Simulation summary

## clean monoclinic HfO2(001) surface, surface Hf atom (bonded to 6 O, and to O of the adsorbate; 1.2 Å below the adsorbate-free surface's top heavy atom) beside intact adsorbed CO2, adsorbate coverage of 0.95 per nm²
PBEsol ΔSCF on r2SCAN+rVV10 geometries results
remark: its lab check passed, but had no case like this; the surface is metastable, as it has a lower form; less sure for a transition metal in a compound
Hf 4f7/2 CLS relative to the substrate component: 0.30 eV